tetragonal RhIn2 in P4/mmm, at the lattice parameters of CoIn2; PBEsol; DOS within ~0.2 eV of E_F: 0.432 states/eV per atom; avg. Fermi velocity v_F: 8.103 10⁵ m/s; ħω_p (directional average): 6.711 eV; free-carrier plasma energy in the ab plane: 7.402 eV; c-axis Drude plasma frequency: 5.055 eV; direction-averaged ρλ: 9.940 10⁻¹⁶ Ω m²
TiWPtAl3 in Amm2; HISS; DOS within ~0.2 eV of E_F: 0.213 states/eV per atom
tetragonal WNi4 in I4/m, -2.4% [110] uniaxial strain; MS-PBEl; DOS within ~0.2 eV of E_F: 0.931 states/eV per atom
cubic MgZrAuAg in F-43m; r2SCAN; DOS within ~0.2 eV of E_F: 0.429 states/eV per atom; avg. Fermi velocity v_F: 5.288 10⁵ m/s
cubic HfNbV4 in F-43m; PBEsol; DOS within ~0.2 eV of E_F: 1.773 states/eV per atom
In3GaBi4 in P-43m; optB88-vdW; DOS within ~0.2 eV of E_F: 0.120 states/eV per atom
tetragonal LaCuO in P4/nmm, at the lattice parameters of LaAuO; r²SCAN+D4; DOS within ~0.2 eV of E_F: 0.217 states/eV per atom
tetragonal Ti4Zn in I4/mmm; r²SCAN+SOC; DOS within ~0.2 eV of E_F: 1.227 states/eV per atom
rhombohedral CaPdZnGa in R3m; HSE06; DOS within ~0.2 eV of E_F: 0.415 states/eV per atom; avg. Fermi velocity v_F: 7.174 10⁵ m/s
tetragonal Ni8Sn in I4/mmm; r2SCAN; DOS within ~0.2 eV of E_F: 1.073 states/eV per atom; spin polarization near E_F: -64.76 %; highest spin moment of any atom: 0.638 μ_B
monoclinic Ta2Ti4CN2 in C2; r²SCAN+SOC; DOS within ~0.2 eV of E_F: 0.638 states/eV per atom
rhombohedral CoPt2Al4 in R-3m; r2SCAN; DOS within ~0.2 eV of E_F: 0.150 states/eV per atom